First-principles data

When calcium hexaboride (CaB<sub>6</sub>) in Pm-3m, No. 221 (face: (1 0 0), rich: B) is calculated with r2SCAN, the surface energy of the most stable (100) termination in the B-rich limit is 2.37 J/m² and the work function Φ of the lowest-energy (100) surface termination at the B-rich limit is 3.69 eV.